{"compound": "WMoGe2Si2", "space_group": "C2/m, monoclinic", "system": "-0.75% biaxial strain in the (010) plane", "method": "PET-OMAD-S (machine-learned potential)", "ΔE vs. the undeformed cell [meV/atom]": 2.120, "average in-plane stress (tensile positive) [GPa]": -3.282}
{"compound": "WSnTe4", "space_group": "P-6m2, hexagonal", "method": "LDA", "remark": "doubtful: it includes the strain energy of another functional's geometry", "enthalpy of formation [eV/atom]": 0.1}
{"compound": "Cd2SeTe", "space_group": "R3m, rhombohedral", "method": "HSE06@PBE", "calculated band-gap energy [eV]": 0.8}
{"compound": "PdAu4Cu3Sn4", "space_group": "C2/m, monoclinic", "system": "at 3 GPa", "method": "r²SCAN", "maximum distance from Au to its first-shell neighbors [Å]": 2.926, "relative volume change [%]": -2.663}